Simulation summary

crystal; system; method; remark; energy relative to the O adatom [eV]
O absorbed interstitially just under the (111) surface of Ir; weakest-bound of 3 O_ads per cell (5.2 nm⁻²) taken to its lowest-energy O_sub site ≤ 2.15 Å deep, the rest remaining O_ads; BEEF-vdW on rescaled rev-vdW-DF2 geometries; the same calculation in rev-vdW-DF2 missed its lab check on pure metals; 2.75
O at a subsurface interstitial site of the Al/Co-terminated CoAl(110) surface; weakest-bound of 7 O_ads per cell (10.3 nm⁻²) taken to its lowest-energy O_sub site ≤ 2.15 Å deep, the rest remaining O_ads; RPBE on rescaled rev-vdW-DF2 geometries; "the same calculation in rev-vdW-DF2 missed its lab check on pure metals; metastable, as a structure with another adatom moved lies lower; reference state: magnetic, but relaxed without spin"; 1.44